Computed values

Compound & Space group & Case & Theory & EA [eV] \\
\hline
Rb4CsBr5 & I4/mmm, tetragonal & (110)-oriented surface, 13.9 Å thick film & DFT-r2SCAN & 1.13 \\